DFT results

Compound, System, Functional, Remark, Shortest Zr–O bond length [Å], max. Zr-O bond distance [Å]
"hydroxylated monoclinic ZrO2(-111), with 4.5 bridging OH per nm²", "surface Zr atom (bonded to 8 O; 1.9 Å below the adsorbate-free surface's top heavy atom) beside reacted B2H6 (rearranged), coverage 0.75 per nm²", r²SCAN+rVV10, other products may be lower, 2.08, 2.31